crystal & space group & system & theory & energy difference ΔE with respect to the unstrained lattice [meV/atom] & mean in-plane stress σ∥ (positive = tensile) [GPa] \\
\hline
Sr2WO5 & Pnma & +3% biaxial strain in the (001) plane, other dimensions held & DFT (PBE) & 13.06 & 4.655 \\
InSc4YN6 & Amm2, #38 & +2.4% isotropic strain within the (001) plane & r2SCAN meta-GGA & 9.624 & 4.452 \\